With DFT-PBEsol, we obtain for CdSnTe2 (space group #166) (in the SnZnTe2 lattice) an electronic DOS in a window of about ±0.2 eV centered on the Fermi energy of 0.298 states/eV per atom and an average band velocity magnitude at EF of 7.755 10⁵ m/s.
With DFT (LDA), we obtain for Ni3RuSi4 (space group #6) an electronic DOS in a window of about ±0.2 eV centered on the Fermi energy of 0.224 states/eV per atom.